r2SCAN meta-GGA predicts that intermetallic Mg15Be3Al2 (space group P-6m2, no. 187) has a calculated density of 1.86 g/cc, a signed distance to the hull of all other phases (positive above) of 160 meV per atom, a cohesive energy per atom of 2.06 eV per atom and a DOS(E_F) of 0.36 per eV per atom.